ZrN (zirconium nitride) in Fm-3m, S interstitial (S_i), S pushes one N aside and takes its lattice position, H2S/H2 atmosphere at 1 bar of each gas, barring compound formation | r2SCAN+rVV10 on rescaled r2SCAN geometries (remark: not checked against measurements; the lowest interstitial has a host atom off its site, which may take a high barrier to reach; in the undisturbed crystal it would dissolve less, bind to vacancies much more strongly and perhaps move faster; the small cell strains the interstitial, raising its energy) | common logarithm of the equilibrium S-to-host atom ratio in solid solution at 100 °C: -70.9 | common logarithm of the equilibrium S-to-host atom ratio in solid solution at 400 °C: -40.2 | common logarithm of the equilibrium S-to-host atom ratio in solid solution at 800 °C: -25.8